DFT results

Formula, Space group, Case, Method, Result
NaSrIrH6, P3m1, -, DFT (PBEsol), bulk modulus B0 33 GPa
Sc3Ru2Cu, P4/mmm, on the lattice of Ti3Ru2Cu, DFT (r2SCAN), ρ0 × λ (∥ c) 9.152 10⁻¹⁶ Ω m²